- adsorbate-free Cu (111) facet, surface Cu atom (bonded to H and 9 Cu; level with the adsorbate-free surface's top heavy atom; one of 4 alike) beside reacted GeH2 (split into Ge (on Cu) and 2 × H (on Cu)), 1.14 nm⁻² coverage: PBEsol ΔSCF on r²SCAN+rVV10 geometries (remark: its lab check passed, but had no case like this; other products may be lower) Fermi-referenced Cu 2p3/2 XPS binding energy calibrated to a single measured peak 932.70 eV, XPS chemical shift of Cu 2p3/2 from the substrate component -0.11 eV